RPBE ΔSCF on r²SCAN+rVV10 geometries gives a Si atom (bonded to H and 3 Cl, and to Ta of the surface) of intact adsorbed SiHCl3 on bare cubic TaN(100), distorted (coverage 0.65 per nm²) (remark: its lab check passed, but had no case like this; the thin slab distorts; the surface is metastable, as it has a lower form; partly dissociated, with a bond stretched by over 18%; the slab is probably too thin, so it may be 0.4 eV off; at best metastable, as a reacted form is lower) a Si 2p3/2 core-level binding energy (CLBE, Fermi-level reference, aligned to one measured peak) of 101.22 eV.

r²SCAN predicts that a Mg-on-B substitution (Mg$_{B}$) in zinc-blende BN (net spin 1 μB at charge 0 and 0 μB at charge -1) (remark: depends on the cell's size; such values missed their lab check) has a PL FWHM (0 K, electron capture, initial charge 0) of 0.47 eV.

ωB97M-V//ωB97X-D3(BJ) gives the gas-phase dissociation Pt(OH)(acac) → Pt(acac) + OH (acac: acetylacetonato) (remark: not checked against measurements) an energy required to break the bond at T = 0 K of 3.54 eV.

RPBE//rev-vdW-DF2 gives the reaction Si(CH3)(CHCH2)* → SiCHCH2* + CH3* on Al/Cu-terminated η2-CuAl(001) (axes b < c < a) (remark: not checked against measurements) an energy of reaction with all species adsorbed separately of 0.29 eV.

PBEsol ΔSCF on r²SCAN+rVV10 geometries gives a surface O atom (bonded to 2 Zr, and to Al of the adsorbate; 0.1 Å below the adsorbate-free surface's top heavy atom) beside the adsorbed product of the step O-H* + AlEt3 → O-AlEt2* + C2H6 on hydroxylated m-ZrO$_{2}$(001) slab with 7.5 bridge-bonded OH per nm² of surface (coverage 0.93 per nm²) (remark: its lab check passed, but had no case like this; the product may have lower forms) a binding energy E$_{b}$ of the oxygen 1s level with respect to the vacuum level of the surface without adsorbates (calibrated to one measured line) of 534.85 eV and a binding energy offset of the oxygen 1s photoemission peak from the substrate's own peak of -0.28 eV.

rev-vdW-DF2 predicts that CH$_{3}$OH(a) → CH$_{3}$(a) + OH(a) at the Al-terminated NiAl(100) surface (remark: this method missed its lab check) has an intrinsic activation energy of the surface step, from the adsorbed reactant of 0.99 eV and a transition-state energy relative to the gas-phase reactant of -0.04 eV.

HSE06 at r²SCAN's lattice gives the F–S complex (F$_{i}$–S$_{C}$) in 4H-CSi (space group No. 186) (4H polytype, charge +1, Cs symmetry, local vibrational mode: the only one found about its light atoms, mostly of atoms other than the defect's F, in a phonon gap) (remark: its lab check passed, but had no case like this; further local modes may be missing) a harmonic frequency ω of 719 cm⁻¹.

HSE06 ΔSCF on r²SCAN+rVV10 geometries predicts that a Cl atom (no bond to the surface; accepting an H bond from O) of reacted Cl2 (split into Cl (on Ge) and Cl (with no bond to the surface)) on dimerized Ge(100) (2×1) fully covered by OH/H pairs, one per dimer, with the OH groups in line along one side of the row (coverage 0.78 per nm²) (remark: not checked against measurements; other products may be lower) has a Cl 2p3/2 BE shift (reference: Cl attached to Cl in Cl$_{2}$ vapor) of -6.15 eV.

r²SCAN predicts that an O atom (bonded to 3 Ga; 3.68 Å from the defect) at interstitial H (charge -1; as a hydroxyl; nearest metals Ga at 2.4 Å, Ga at 2.4 Å, Ga at 2.5 Å, Ga at 3.0 Å and Ga at 3.2 Å) in am-Ga$_{2}$O$_{3}$ (remark: not checked against measurements; a learned potential made the glass; metals trap two of the electrons; without the cell's charged background, about 0.2 eV higher per unit of positive charge; with the core hole its sign may differ) has an initial-state O 1s core-level binding energy shift relative to the O average in the defect-free film of -0.53 eV and a defect-induced initial-state shift in the O 1s binding energy of the same atom of 0.08 eV.

rev-vdW-DF2 gives an ordered monolayer of the amine C6H7N (R-NH2 → RNH2*, R = phenyl) on bare AlN(10-10) (3.24 molecules per nm², 1 per cell) (remark: not checked against measurements; protons moved, so the layer isn't quite the equation's product) a per-molecule reaction energy ΔE$_{r}$ (from the uncoated surface and gaseous reactant, ΔE$_{r}$ < 0 favorable) of -3.14 eV and an energy change per unit area on reaction of the gas with the uncoated surface (negative if energy is released) of -10.2 eV/nm².

r²SCAN predicts that (111) cleavage of NZr (space group No. 225) (cut between atomic planes 1.32 Å apart, with N outermost on one side and Zr on the other) (remark: r2SCAN probably overstates the clean faces' magnetism) has a tensile stress across the cleavage plane when rigidly opened by 0.15 Å of 22.8 GPa, a tensile stress across the cleavage plane when rigidly opened by 0.3 Å of 38.5 GPa, a tensile stress across the cleavage plane when rigidly opened by 0.45 Å of 48.2 GPa, a tensile stress across the cleavage plane when rigidly opened by 0.6 Å of 53.2 GPa, a tensile stress across the cleavage plane when rigidly opened by 0.75 Å of 54.7 GPa and a tensile stress across the cleavage plane when rigidly opened by 0.8 Å of 54.5 GPa.

PBE0-D3(BJ)//ωB97X-D3(BJ) gives the gas-phase abstraction Ni(Me-amd)2 + H → Ni(CH3NC(CH2)NCH3)(Me-amd) + H2 (Me-amd: N,N'-dimethylacetamidinate) (remark: the same calculation in ωB97M-V missed its lab check on activation energies) an enthalpy of activation at 298 K (doublet pathway, from separated reactants) of 16.2 kJ mol⁻¹.

r²SCAN+rVV10 gives the band of the Si-O stretch of OH bonded to Si (mixed with the bend of OH bonded to Si; motion of the slab's own bonds; 8 modes per cell) at the reacting site before the step In-O-H* + HfCl4 → In-O-HfCl3* + HCl (earlier: InMe3 binds at O-H and loses Me as CH4, then H2O replaces the grafted group's Me with OH, releasing CH4 (twice)) on α-cristobalite SiO2(101) with 4.9 single silanols per nm² (1.6 nm² cell) an average length of the bonds undergoing the stretching vibration of 1.621 Å, a Cartesian force constant of the bonded pair projected onto the bond axis of 27.4 eV/Å² and a relative weight of the specified vibration in the band of 52 %.

r²SCAN+rVV10 predicts that a lone H$_{2}$O molecule on free-standing monolayer 1H-MoS$_{2}$ with a hole of one ring made by removing three Mo and three S columns (at the transition state for passing through) (remark: the gas bonds to the opening on its way, and may stay there; the molecule can also react with the sheet) has a 7th highest harmonic wavenumber of the guest species (membrane atoms fixed) of 170 cm⁻¹ and a magnitude of the imaginary frequency along the path for a fixed sheet of 270 cm⁻¹.

DD-RSH-CAM gives a Hf-on-C substitution (Hf$_{C}$) in CN$_{4}$Si$_{2}$ (space group No. 41) (remark: this charge state isn't settled) a closest hafnium–nitrogen distance, charge state -2 of 1.89 Å, a displacement of Hf from the lattice site in charge state -2 of 1.71 Å, a closest hafnium–nitrogen distance, charge state -4 of 1.90 Å and a displacement of Hf from the lattice site in charge state -4 of 1.25 Å.

HSE06 on r²SCAN geometries predicts that an In atom (bonded to 6 O; 2.57 Å from the defect) at interstitial H (charge +1; as a hydroxyl; nearest metals Zn at 2.3 Å, Zn at 2.3 Å, In at 2.5 Å, In at 2.6 Å and In at 2.7 Å) in amorphous InZnO_x (In/Zn = 5/1) (remark: such values missed their lab check, which had only other elements; a learned potential made the glass) has a C_Q(¹¹⁵In) of -245 MHz.

rev-vdW-DF2 predicts that the band of the symmetric W-O stretch of O bonded to Mo and two W (mixed with the Mo-O stretch of O bonded to Mo and two W; one mode per cell) at the reacting site before the step MoO2Cl* → MoO2* + Cl* (earlier: MoO2Cl2 dissociates at its bond to Cl) on clean W(110) (1.1 nm² cell) (remark: not checked against measurements; other bonds also changed, which the equation doesn't show) has an IR band intensity per simulation cell (electric field along the surface normal) of 1.3 km/mol.

HSE06 on r²SCAN geometries gives BAs (F-43m) with Be on 1.56% of the B sites (5.7×10²⁰ cm⁻³) (periodic array of neutral dopants, at the undoped r2SCAN lattice, no spin-orbit coupling) (remark: not checked against measurements) a number of mobile holes per impurity atom of 1 and a theoretical band gap E$_{g}$ of the undoped host of 1.821 eV.

HSE06 predicts that the vacancy–W complex (V$_{Zr}$–W$_{Hf}$) in HfO$_{4}$Zr (space group No. 7) (polar orthorhombic phase, Hf and Zr in alternate (001) planes, charge -3, spin 1/2, about C1 symmetry, nucleus: Zr with 7 O at 2.03 to 2.26 Å, 3.75 Å from the atom with the most spin) (remark: hardly checked against measurements for such a metal; the isotropic part lacks core polarization) has an anisotropic component (A∥ − A$_{iso}$)/2 of the ⁹¹Zr hyperfine tensor of -0.86 MHz.

r²SCAN on HSE06 geometries gives a substitutional Cd dopant (Cd$_{C}$) in diamond (C) (charge 0, spin 1, about C3v symmetry, nucleus: C with 3 C at 1.48 to 1.50 Å and 1 Cd at 1.92 Å, with the most spin, mean of 3 alike) (remark: in a test radical the isotropic part was over 25% off the all-electron value) an A$_{iso}$(¹³C) of 37.9 MHz and an axial component b of the carbon-13 hyperfine tensor (A∥ = a + 2b) of 24.6 MHz.

r²SCAN+rVV10 predicts that CF2 adsorbed on bare monoclinic WO3(001) (coverage 0.92 per nm², intact) (remark: a self-trapped state could be lower; the gap nearly closes, so it's sensitive to the cell and method) has an E$_{ads}$,nl (nonlocal dispersion part of the adsorption energy) of -0.23 eV, a ΔE$_{ZPE}$ on adsorption of 0.15 eV and an ω$_{max}$ of the adsorbate (harmonic) of 1200 cm⁻¹.

r²SCAN+rVV10 gives the band of the Ge-H stretch of GeH bonded to Ge and two Si (one mode per cell) at the reacting site after the step GeH4(g) → GeH3* + H* (at two bonded surface atoms (bare Ge and bare Ge)) on (110)-oriented silicon with hydrogen surface termination outside the reaction site (1.3 nm² cell) (remark: the product may have lower forms) an average length of the bonds undergoing the stretching vibration of 1.542 Å and a Cartesian force constant of the bonded pair projected onto the bond axis of 14.8 eV/Å².

HSE06 on r²SCAN geometries gives oxygen replacing sulfur at the intrinsic stacking fault on the (111) plane in SZn (space group No. 216) (charge 0) (remark: not checked against measurements) an E$_{seg}$ at the site nearest the fault plane, negative for binding of -0.006 eV and a segregation energy at the lowest-energy site near the fault (negative = bound) of -0.012 eV.

HSE06 on r²SCAN+rVV10 geometries predicts that Ba-doped polar orthorhombic Hf$_{0.5}$Zr$_{0.5}$O$_{2}$ (Pca2₁) with Ba on 3.12% of cation sites and charge-compensating vacancies on 1.56% of O sites (clamped to the polar phase's (111) plane at +1% biaxial strain, in its own lowest orientation, one quasi-random Zr16Hf15BaO63 cell) (remark: not checked against measurements) has a theoretical E$_{g}$ (counting any defect levels) of 5.39 eV.

r²SCAN molecular dynamics gives one impact of a neutral 50 eV Ar atom on reconstructed, unterminated β-Si$_{3}$N$_{4}$(0001) slab (incident at 30° from the normal, on a line that passes 0.99 Å from N 1.7 Å below the top and 1.98 Å from Si 1.9 Å below the top, slab at 0 K, depths below the host's highest atom, negative above it) (remark: one trajectory, not a mean) an instantaneous penetration depth of the projectile at 29.4 fs of 1.14 Å, an instantaneous penetration depth of the projectile at 30.5 fs of 1.20 Å, an instantaneous penetration depth of the projectile at 63.5 fs of 1.69 Å, an instantaneous penetration depth of the projectile at 130.8 fs of 0.77 Å, an instantaneous penetration depth of the projectile at 176.8 fs of -0.99 Å and an instantaneous penetration depth of the projectile at 215.7 fs of -2.84 Å.

r²SCAN predicts that a near-interface Ga dangling bond with three N back-bonds at Al$_{2}$SiO$_{5}$/GaN(0001) (0.9 Å into the GaN from interface 1, the Ga face, (0001), of GaN against Al2SiO5, total charge 0, reaction: among the atoms of Ga• + H2, a step that breaks H-H and forms Ga-H) (remark: one path at one site in one model; the end was held apart, and is no minimum; not checked against measurements) has a ΔE = E$_{final}$ − E$_{initial}$ of 0.43 eV.

DD-PBE0 on HSE06 geometries gives Y on Sn's site in rutile SnO2 (space group P42/mnm) (charge +1, spin 1, about C2v symmetry, nucleus: Sn with 6 O at 2.04 to 2.09 Å, 3.66 Å from the atom with the most spin, mean of 4 alike) (remark: the isotropic part lacks core polarization) an a$_{iso}$(¹¹⁹Sn) of 9.30 MHz and an A$_{dip}$(¹¹⁹Sn) (A∥ = A$_{iso}$ + 2A_dip) of -0.59 MHz.

r²SCAN ΔSCF gives the nearest metal to an H on metal at an O vacancy holding one H (charge -1; with two electrons trapped on metals) in am-In$_{2}$O$_{3}$ (remark: not checked against measurements; a learned potential made the glass; without the cell's charged background, about 0.2 eV higher per unit of positive charge; most sites may ionize in a larger cell; some sites aren't minima in HSE06; some sites include a lasting rearrangement of the glass; most sites are probably less stable than at charge +1) an In 3d XPS binding-energy shift from the element's average in the defect-free film (mean over 9 In-occupied sites) of -0.07 eV, a lowest shift in In 3d core-electron binding energy (ΔCEBE) among 9 indium sites, measured from the indium mean in the defect-free film of -0.42 eV, an In 3d core-level binding energy shift relative to the In average in the defect-free film (maximum over 9 sites where the atom is In) of 0.21 eV, a ΔE$_{B}$(In 3d) averaged over the 4 sites with a first coordination shell of 4 O and 1 H, measured from the mean In value in the film without defects of 0.04 eV and a ΔE$_{B}$(In 3d) averaged over the 4 sites with a first coordination shell of 5 O and 1 H, measured from the mean In value in the film without defects of -0.19 eV.

DD-PBE0 predicts that fluorine incorporated in place of oxygen in a low-density amorphous InGaZnO$_{4}$ network (mass density 4.75 g/cm³) (at an O site originally bonded to Ga at 1.88 Å, Zn at 2.01 Å, In at 2.26 Å, In at 2.45 Å, Fermi level at the conduction band minimum, against ½F2 and ½O2) (remark: a learned potential made the glass; not checked against measurements; one site in one model; includes a lasting rearrangement of the glass) has a charged-state formation energy (q = +1) of -0.39 eV.

LAK on r²SCAN geometries gives a Zn atom (bonded to 4 O; to 5 O without the defect; 2.55 Å from the defect) at an O vacancy holding one H (charge +1; as H on metal; the missing O was bonded to 2 In and 2 Zn; nearest metals Zn at 1.9 Å, In at 2.1 Å, Zn at 2.6 Å, In at 3.0 Å and In at 3.6 Å) in amorphous InZnO_x (In/Zn = 1/1) (remark: such values missed their lab check; a learned potential made the glass) a ⁶⁷Zn NQCC (C_Q) of 20.6 MHz.

rev-vdW-DF2 on r²SCAN+rVV10 geometries predicts that the reaction Si-Si + NH3 → Si-NH2 + H-Si of one molecule with one Si-Si bond in amorphous SiOₓ with x = 1.75 (modelled as Si40O70) (at one 2.32 Å bond picked as typical, with the attacked Si bonded to 3 O and 1 Si, and the leaving Si to 2 O and 2 Si at angles of 106°, 106° and 117° to the bond) (remark: not checked against measurements; the glass is a bond-switching model; other bonds change too) has a ΔE(free molecule + empty glass → pre-reaction complex) of -0.15 eV.

r²SCAN+rVV10//rev-vdW-DF2 gives SiCl2F2 adsorbed on Si-terminated HfSi(210) (axes b < c < a) (remark: the same calculation in rev-vdW-DF2 missed its lab check on binding energies) a G$_{ads}$ (harmonic), 10 Pa, 200 °C of 0.62 eV, a G$_{ads}$ (harmonic), 10 Pa, 300 °C of 0.86 eV and a G$_{ads}$ (harmonic), 10 Pa, 400 °C of 1.09 eV.